Simulation summary

the Ca6SeTe5(010) surface (space group C2/m, #12) (19.8 Å thick film) was studied in HSE06 hybrid DFT, where its theoretical band gap equals 2.12 eV.